Simulation summary

brookite TiO2 with 2 Zn for Ti and 2 O vacancies in 8 formula units, stress-free, lowest-energy arrangement identified | HSE06 on r²SCAN+rVV10 geometries (remark: the same calculation in r2SCAN+rVV10 missed its lab check; the rutile cell is probably only metastable; these methods wrongly put other TiO2 phases below rutile; the brookite cell's phonons weren't tested) | total-energy difference (this phase minus rutile) -150.9 meV per formula unit
EtOH adsorbed on fluorinated bixbyite In2O3(111), with 3.4 bridging F per nm², molecular adsorbate, areal density 0.56 nm⁻² | r²SCAN+rVV10 (remark: not checked against measurements) | electronic adsorption energy ΔE_ads, exothermic negative -1.43 eV
a-InGaZnO4 cooled at a rate of 3 × 10¹² K/s, Zn atom (bonded to 4 O at 1.90 to 2.08 Å), defect-free quenched configuration #4 | r2SCAN (remark: such values missed their lab check; a learned potential made the glass) | zinc-67 quadrupolar coupling C_Q 35.7 MHz | ηQ 0.12
Ru (P63/mmc), Mo on Ru's site at the prismatic ⟨a⟩ edge dislocation, Burgers vector 1/3⟨11-20⟩, line along [0001], glide plane (1-100), one defect per 8.5 Å of line | PBEsol | Mo nearest-neighbour distance in bulk 2.64 Å | Löwdin partial charge of Mo in bulk material 0.18 e
amorphous mixed oxide of indium, gallium and zinc in the atomic proportions 10:1:1, O atom (bonded to 3 In and 1 Zn; 3.07 Å from the defect) at an O vacancy holding one H (charge +1; as H on metal; the missing O was bonded to 4 In; nearest metals In at 2.0 Å, In at 2.3 Å, In at 2.6 Å, In at 2.7 Å and Ga at 3.4 Å) | r2SCAN (remark: such values missed their lab check; a learned potential made the glass) | NQCC C_Q for ¹⁷O 3.63 MHz | ηQ 0.62
gaseous BH2(SMe)⁺, doublet, cation of: (methanethiolato)borane | ωB97X-D3(BJ) | vibrational zero-point energy 1.569 eV | ω_min (harmonic) 36 cm-1 | largest harmonic wavenumber 3202 cm-1
isolated copper adatom on the clean (0001) face of alpha-phase Al2O3 | PBEsol (remark: the same calculation in r2SCAN+rVV10 missed its lab check on barriers) | adatom migration barrier for hopping in the most favorable direction 0.229 eV
amorphous Ga-Zn oxide (Ga:Zn = 1:5), O atom (bonded to 1 Ga and 2 Zn at 1.84 to 1.95 Å), defect-free, quenched sample 2 | r²SCAN with semicore states (remark: such values missed their lab check; a learned potential made the glass; the sign means little, as η is near 1) | NQCC C_Q for ¹⁷O 4.63 MHz
TiN(100) (clean surface), N atom (bonded to 2 C and Zr) of intact adsorbed Zr(NMe2)4, adsorbate coverage of 0.86 per nm² | PBEsol ΔSCF on r²SCAN+rVV10 geometries (remark: not checked against measurements; the hole is probably overscreened in this small cell; a charge-transfer final state, so the main line may lie higher) | N 1s core-level shift (CLS) referenced to N bonded to 2 C and Zr in a free Zr(NMe2)4 molecule, with the adsorbate-free substrate's work function added -1.38 eV
N_O defect in a-Ga-Zn-O (Ga/Zn = 2/1), O site, d(Ga–O) = 1.86, 1.92, 2.02 Å in the defect-free cell | DD-PBE0 (remark: a learned potential made the glass; not checked against measurements, and a related check on crystals missed; a single hole may be bound too weakly; one site in one model) | transition level ε(0/-1) measured down from the CBM 1.96 eV | transition level ε(0/-1) measured from the VBM 2.12 eV
Te-substitutional C in freestanding ML 2H-WTe2 | dielectric-dependent range-separated hybrid r²SCAN (remark: the defect holds the carrier little better than the perfect sheet does; such values missed their lab check) | transition level ε(-1/-2) measured from the VBM 1.96 eV | transition level ε(-1/-2) measured down from the CBM -0.06 eV | absolute (-1/-2) transition level (vacuum level = 0) -3.24 eV
amorphous phase of MgSiO3, one H2 molecule, single-cell bottleneck in a ring containing 3 magnesium, 3 silicon and 6 oxygen atoms, center-to-nearest-atom distance 1.1 Å in the pristine glass, closest approach 1.69 Å between H and O | transition-state theory on r²SCAN+rVV10 (remark: not checked against measurements; a learned potential made the glass; bonds of the glass change; uncertain by an order of magnitude or more; a real film may be far more permeable) | log₁₀[P/(mol m⁻¹ s⁻¹ Pa⁻¹)] (that cell, dilute gas, 25 °C) -37.8 | log₁₀[P/(mol m⁻¹ s⁻¹ Pa⁻¹)] (that cell, dilute gas, 200 °C) -28.8 | log₁₀[P/(mol m⁻¹ s⁻¹ Pa⁻¹)] (that cell, dilute gas, 400 °C) -24.3 | log₁₀[P/(mol m⁻¹ s⁻¹ Pa⁻¹)] (that cell, dilute gas, 900 °C) -19.6
indium monoarsenide (InAs), substitutional Be on the In site (BeIn) | HSE06 (remark: this method missed its lab check) | q_max (stable charge states) 0.00 e | lowest stable charge state -1 e
the gas-phase dissociation c-C5F10 → C5F9 (SMILES F[C]1C(F)(F)C(F)(F)C(F)(F)C1(F)F) + F, parent molecule: decafluorocyclopentane | r²SCAN-D4//ωB97X-D3(BJ) (remark: not checked against measurements) | bond dissociation energy at 0 K 4.61 eV
amorphous mixed oxide of indium, gallium and zinc in the atomic proportions 2:1:2, Zn atom (bonded to 4 O; 3.48 Å from the defect) at an O vacancy (charge +2; the missing O was bonded to 1 In, 1 Ga and 1 Zn; nearest metals Zn at 2.3 Å, Ga at 2.7 Å, In at 3.0 Å, In at 3.1 Å and Ga at 3.4 Å) | HSE06 on r²SCAN geometries (remark: such values missed their lab check; a learned potential made the glass) | zinc-67 quadrupolar coupling C_Q -24.6 MHz
V_O in a-In-Zn-O (In:Zn = 5:1), 174-atom supercell, sample 2 | HSE06 + transition-state theory with r²SCAN prefactors (remark: a learned potential made the glass; not checked against measurements) | activation energy for defect diffusion (charge +2, 100–400 °C) 0.91 eV | Arrhenius pre-exponential of the diffusivity as log10(D0 in cm²/s), q = +2, T = 100–400 °C -2.9
gaseous Pd(OH)2, name: dihydroxopalladium | r²SCAN-D4//ωB97X-D3(BJ) (remark: the singlet is spin-contaminated, so the true gap is probably about twice this) | S–T gap E_singlet − E_triplet (without ZPVE) 0.11 eV
hydroxylated α-cristobalite SiO2(101) (single silanols, 4.9 OH/nm²), band of the Si-O stretch of OH bonded to Si (mixed with the motion of the slab's own bonds; 2 modes per cell) at the reacting site before the step Hf-O-H* + SiCl4 → Hf-O-SiCl3* + HCl (earlier: HfCl4 binds at O-H and loses Cl as HCl, then H2O replaces the grafted group's Cl with OH, releasing HCl (three times)), A_cell = 1.6 nm² | r²SCAN+rVV10 | mean internuclear distance r of the bonds taking part in the stretch 1.615 Å | Cartesian harmonic force constant k coupling the two atoms along their bond 28.1 eV/Å² | fraction of the band's vibrational character from the assigned motion 63 %
amorphous HfO2 with 6.7 OH/nm², reaction O-[C5H13O2Si]* + MoO2Cl2 → O-MoOCl2(O[C5H13O2Si])* at a full inhibitor layer of trimethoxy(propyl)silane (bound by Si(nPr)(OMe)3 + H* → SiC5H13O2* + CH4O; 2.5 per nm²), slab cell with a surface area of 1.19 nm² | r²SCAN+rVV10 (remark: not checked against measurements; an unconfirmed saddle; one patch of a glass that a learned potential made) | transition-state energy relative to the separated reactants 0.60 eV | transition-state energy relative to the adsorbed state 0.99 eV
single gas-phase pair of neutral Ru and Sn atoms, lowest state found, impact parameter b = 0, vs. Ecm | scalar-relativistic Hartree-Fock (remark: not checked against measurements) | r_min(E = 3 eV) 2.031 Å | r_min(E = 10 eV) 1.781 Å | r_min(E = 30 eV) 1.525 Å | r_min(E = 100 eV) 1.224 Å | r_min(E = 300 eV) 0.956 Å | r_min(E = 1000 eV) 0.707 Å
scission of surface-bound CCC into surface-bound C2 and a carbon adatom on the Co/Si termination of CoSi(100) | optB88-vdW//rev-vdW-DF2 (remark: not checked against measurements; the surface itself rearranges) | energy of reaction with all species adsorbed separately 0.63 eV
layered hexagonal Al0.83Sc0.17N doped with 8.33 cat% In, held flat, fully relaxed Al36Sc8In4N48 supercell, one special quasi-random structure | r²SCAN+rVV10 | CN_eff(N) 4.5 | average first-shell bond length of N 1.996 Å
SiC adsorbate on the aluminum-terminated (001) face of θ-CuAl2 | rev-vdW-DF2 | net charge of the adsorbed species by Bader analysis -2.21 e | adsorbate-induced work function change, one adsorbate per 1.46 nm² 0.15 eV | highest harmonic wavenumber of the adsorbate 828 cm-1
copper (Cu) (Fm-3m, no. 225), Mo-F complex formed by replacing two Cu atoms with one Mo and one F, 2.10 Å pair in a 108-site cell, parent sites 2.53 Å apart, 4 host atoms common to both first shells | PBEsol on rescaled r²SCAN geometries (remark: the same calculation in r2SCAN missed its lab check on indium's pairs in Cu and Ag) | binding energy Eb (positive values indicate an attractive interaction) 0.230 eV